First-principles data

crystal	space group	case	theory	remark	result
RbTlPdF3Br	Pm	-1% biaxial strain in the (001) plane	PBEsol	-	energy relative to the unstrained cell 0.619 meV/atom; mean in-plane stress, positive in tension -0.445 GPa
In2Ga2S3Se	Cm	+2% biaxial strain in the (100) plane	r²SCAN+D3(BJ)	-	energy relative to the unstrained cell 6.472 meV/atom; mean in-plane stress, positive in tension 2.031 GPa
cubic diamond (C)	-	+1.12% shear strain between [001] and [110]	r2SCAN	-	energy relative to the unstrained cell 1.296 meV/atom; shear stress 6.572 GPa
ZnSnP<sub>2</sub>	P-4m2, no. 115	+1.6% biaxial strain in the (001) plane	r2SCAN	-	energy relative to the unstrained cell 4.040 meV/atom; mean in-plane stress, positive in tension 1.815 GPa
rhombohedral GeTe	-	+1% uniaxial strain along [1-100], other dimensions held	WC	-	energy relative to the unstrained cell 0.845 meV/atom; uniaxial stress, positive in tension 1.032 GPa
beta-TeO<sub>3</sub>	-	+1.2% biaxial strain in the (0001) plane	LAK	-	energy relative to the unstrained cell 1.001 meV/atom; mean in-plane stress, positive in tension 1.784 GPa
GePTe3	R-3	-3% biaxial strain in the (0001) plane	r²SCAN+D3(BJ)	doubtful: it relaxed to a cell whose proportions differ from the given one's by over 8%	energy relative to the unstrained cell 11.59 meV/atom; mean in-plane stress, positive in tension -1.967 GPa
RbKLi<sub>2</sub>Se<sub>2</sub>	P4mm, no. 99	-1.5% biaxial strain in the (110) plane	PBEsol+D3(BJ)	-	energy relative to the unstrained cell 2.559 meV/atom; mean in-plane stress, positive in tension -1.196 GPa
InGaAlAs<sub>3</sub>	P3m1, no. 156	+3% uniaxial strain along [0001], other dimensions held	r²SCAN+D3(BJ)	-	energy relative to the unstrained cell 9.243 meV/atom; uniaxial stress, positive in tension 4.082 GPa
ordered Zn<sub>0.5</sub>Hg<sub>0.5</sub>O	C2/c, no. 15	-4.5% biaxial strain in the (001) plane, other dimensions held	optPBE-vdW	-	energy relative to the unstrained cell 50.27 meV/atom; mean in-plane stress, positive in tension -14.00 GPa
ordered Ga<sub>0.5</sub>Al<sub>0.5</sub>N	P3m1, no. 156	-2.4% biaxial strain in the (10-10) plane	BEEF-vdW	-	energy relative to the unstrained cell 16.11 meV/atom; mean in-plane stress, positive in tension -9.708 GPa
cubic AlAs	-	+1.5% biaxial strain in the (001) plane	GFN1-xTB (tight binding)	-	energy relative to the unstrained cell 2.155 meV/atom; mean in-plane stress, positive in tension 1.042 GPa
Nb<sub>2</sub>GaC MAX phase	-	-1.5% biaxial strain in the (0001) plane	MACE-MPA-0 (machine-learned potential)	-	energy relative to the unstrained cell 5.647 meV/atom; mean in-plane stress, positive in tension -4.184 GPa
Cu2ZnSiS4	Pmn21	-0.75% biaxial strain in the (001) plane	PET-MAD-S 1.6 (machine-learned potential)	-	energy relative to the unstrained cell 1.026 meV/atom; mean in-plane stress, positive in tension -1.233 GPa
Fr<sub>3</sub>CsPt<sub>2</sub>H<sub>4</sub>	Amm2, no. 38	+3% biaxial strain in the (100) plane, other dimensions held	r²SCAN-L	-	energy relative to the unstrained cell 4.013 meV/atom; mean in-plane stress, positive in tension 0.899 GPa
B<sub>3</sub>NP<sub>2</sub>	Imm2, no. 44	+1.5% uniaxial strain along [010]	PET-MAD-S 1.6 (machine-learned potential)	-	energy relative to the unstrained cell 3.132 meV/atom; uniaxial stress, positive in tension 7.018 GPa
Al<sub>4</sub>NP<sub>2</sub>Sb	P-4m2, no. 115	+1.6% biaxial strain in the (110) plane	r²SCAN+SOC	-	energy relative to the unstrained cell 4.624 meV/atom; mean in-plane stress, positive in tension 2.370 GPa
Nb<sub>3</sub>W<sub>2</sub>Mo	P2/m, no. 10	+2.25% uniaxial strain along [001], other dimensions held	PET-OMat-S (machine-learned potential)	-	energy relative to the unstrained cell 7.886 meV/atom; uniaxial stress, positive in tension 6.384 GPa
ordered Mg<sub>0.5</sub>Zn<sub>0.5</sub>O	R3m, no. 160	+3.6% biaxial strain in the (10-10) plane	r2SCAN	-	energy relative to the unstrained cell 18.62 meV/atom; mean in-plane stress, positive in tension 7.024 GPa
NaLiRaSnSe4	I-4	+3.6% uniaxial strain along [001], other dimensions held	PBEsol	-	energy relative to the unstrained cell 4.223 meV/atom; uniaxial stress, positive in tension 1.264 GPa
Li<sub>3</sub>ClI<sub>2</sub>	Imm2, no. 44	+1.5% biaxial strain in the (001) plane	PET-OMat-S+D3(BJ) (machine-learned potential)	-	energy relative to the unstrained cell 0.426 meV/atom; mean in-plane stress, positive in tension 0.167 GPa
Hg2Zn3S5	R3m	+2% uniaxial strain along [11-20]	SevenNet-l3i5 (machine-learned potential)	-	energy relative to the unstrained cell 1.456 meV/atom; uniaxial stress, positive in tension 1.020 GPa
Cu<sub>2</sub>B<sub>2</sub>S<sub>3</sub>Se	C2, no. 5	+1% biaxial strain in the (001) plane	r2SCAN	-	energy relative to the unstrained cell 1.919 meV/atom; mean in-plane stress, positive in tension 2.073 GPa
Y<sub>2</sub>ScInN<sub>4</sub>	Cmmm, no. 65	-1.2% biaxial strain in the (001) plane	PBEsol	-	energy relative to the unstrained cell 4.651 meV/atom; mean in-plane stress, positive in tension -4.786 GPa